[DFT (PBEsol)] Zr₃Al [Pm3̄m], randomly placed Al vacancies, 5.8 defects per 100 lattice sites, i.e. 23% of the Al sublattice: smallest nearest-neighbour separation between aluminum atoms = 4.28 Å, shortest Al–Zr distance = 3.00 Å, smallest nearest-neighbour separation between zirconium atoms = 2.97 Å